Simulation summary

rev-vdW-DF2 gives the reaction CH2C(C)CH2O* + O* → CH2C(C)CHO* + OH* on Ru(10-15) a carbon-hydrogen distance in the activated complex (bond being broken) of 1.35 Å, a d_TS(H-O), forming bond of 1.28 Å, an imaginary frequency of the transition state (magnitude, rigid slab) of 1432 cm^-1, a Bader charge on the adsorbate in the transition state (net) of -1.73 e and a ZPE difference between transition state and initial state of -0.17 eV.